[r2SCAN+rVV10 on r2SCAN geometries] Mo in Im-3m, cleavage through a sheet of Ti on Mo sites in the (100) plane, 2.52 Ti per nm² or 1 per 4 primitive cells of the plane, neutral cell, cut between atomic planes 1.58 Å apart (remark: not checked against measurements; r2SCAN probably overstates the clean faces' magnetism): change in the work of rigid separation from the pure host value, per titanium atom = -0.46 eV, σ_max of the rigid traction–separation curve (estimated at the r²SCAN peak position) = 44.6 GPa, relative change in peak traction compared with the pure crystal, estimated at the r2SCAN peak opening = 0.0 %